First-principles data

LDA gives ReB2C (space group C2/m) a TD-DFT optical penetration depth δp at λ = 30.4 nm of 37.4 nm, a TD-DFT optical penetration depth δp at λ = 58.4 nm of 6.0 nm, a R(30.4 nm) from TDDFT of 0.70 % and a R(58.4 nm) from TDDFT of 26.8 %.

r2SCAN+rVV10 gives Rb2ThF6 (space group P-62m) a static k value of 7.3.

HSE06 gives Ba2ZrTiO6 (space group P4mm) a magnetic moment per atom of 0.00 μB per atom.

r²SCAN predicts that TlCu2Te2 (space group I4/mmm) has a density of 7.79 g cm⁻³, a formation energy with respect to competing phases of -31 meV atom⁻¹, a cohesive energy (E_coh) of 3.08 eV atom⁻¹ and a density of states at the Fermi level of 0.331 per eV per atom.

PBE predicts that Sc3ReC4 (space group Immm) (wavelength: 633, thickness: 10) has a smallest principal plasma frequency ħω_p of 1.76 eV, a reflectance at 633 nm of 41 %, a −ε′/ε″ (633 nm) of 0.00, a L* of 73, a CIELAB a* of -4 and a color coordinate b* of -5.

r²SCAN gives ScRh3C (space group Pm-3m) a V/N of 13.5 Å³/atom.

HSE06 predicts that La2NiFeO6 (space group C2/m) has a calculated E_gap of 1.18 eV.

r²SCAN predicts that SrAg4In2 (space group I4/mmm) has a V/N of 21.8 Å³/atom.

r²SCAN gives Ti2TaIn (space group P4/mmm) a calculated E_gap of 0.00 eV.

r²SCAN gives Ca2ScAsO6 (space group R-3) a magnetic moment per atom of 0.00 μB per atom.

r2SCAN+rVV10 gives Li2PtSe2 (space group Cmc21) a static k value of 15.7.

In the lab, Si2H(OH) (phase not stated) shows a density of 1.32 g/cm³ (293 K). r2SCAN+rVV10 gives Si2H(OH) (space group Cm) a density of 1.67 g cm⁻³, a formation energy with respect to competing phases of 334 meV atom⁻¹ and a cohesive energy (E_coh) of 4.02 eV atom⁻¹.